According to r2SCAN meta-GGA, Fe (elemental iron) (space group Fm3̄m, No. 225) (remark: doubtful) has a D(E) averaged from about 0.2 eV below to about 0.2 eV above EF of 1.553 states/eV per atom and a ⟨vF⟩ of 3.857 10⁵ m/s.
According to DFT (PBEsol), CuInTe₂ (copper indium ditelluride) (space group R3m, No. 160) (+1.6% biaxial strain parallel to (0001)) has a D(E) averaged from about 0.2 eV below to about 0.2 eV above EF of 0.126 states/eV per atom, a strain energy of 4.086 meV atom⁻¹, a mean biaxial stress (tension positive) of 1.480 GPa and a ⟨vF⟩ of 3.881 10⁵ m/s.
At the DFT (PBE) level, AsCHf₂ (space group R3̄m, No. 166) shows a D(E) averaged from about 0.2 eV below to about 0.2 eV above EF of 0.364 states/eV per atom and a ⟨vF⟩ of 5.980 10⁵ m/s.
At the DFT (PBE) level, B2 cobalt monosilicide shows a D(E) averaged from about 0.2 eV below to about 0.2 eV above EF of 0.823 states/eV per atom, a ⟨vF⟩ of 2.517 10⁵ m/s, a spin polarisation near the Fermi level of -57.34 % and a largest single-site spin moment (m_max) of 0.604 Bohr magnetons.